PET-MAD-S 1.6 (machine-learned potential) predicts that orthorhombic GeNi$_2$ ((100)-plane biaxial strain: -1%) has a strain energy per atom of 1.749 meV per atom and a mean in-plane normal stress in the tension-positive convention of -2.338 GPa. LDA gives ordered Ti$_{0.5}$Zr$_{0.5}$O$_2$ (Cmmm) (remark: doubtful: it includes the strain energy of another functional's geometry) a ΔE relative to R$\bar{3}$m of -56.99 meV per atom.